DFT results

Calculations on N diffusion along the coincidence interface of Rh(111) with N-terminated WC-type TaN(0001) (matched at 16:13 surface cells, rotated by 13.9°, TaN strained by 1.5% and 1.5%) with PBEsol (remark: the same calculation in r2SCAN missed its lab check; an idealized interface) yield a relative energy of substitutional N, referenced to the most stable N state there of 0.05 eV and an interstitial N energy relative to the most stable N site there of 0.00 eV.
Calculations on N diffusion along the coincidence interface of Mo(110) with Ti-terminated TiN(111) (matched at 14:13 surface cells, rotated by 0.8°, TiN strained by 0.2% and -2.7%) with RPBE (remark: the same calculation in r2SCAN missed its lab check; an idealized interface) yield a relative energy of substitutional N, referenced to the most stable N state there of 2.44 eV and an interstitial N energy relative to the most stable N site there of 0.00 eV.